Computed values

At the DFT (r2SCAN) level, rhombohedral Ba₂CoAl [R3m, rhombohedral] shows a lowest optical phonon at the zone centre (negative if imaginary) of 36.08 cm⁻¹.
At the PET-OMat-S (machine-learned potential) level, IrNi2Cu2Al5 [P4mm] (remark: without LO-TO splitting) shows a top optical phonon of 385 cm⁻¹.
At the DFT-LDA level, tetragonal W₂CoPtNi₂ [P4mm, tetragonal] shows a volume of 13 Å³ per atom.
According to DFT (PBEsol), BaNiTe2O8 [R-3] (spins 120° spiral) has a net moment of 0.0 μB per atom.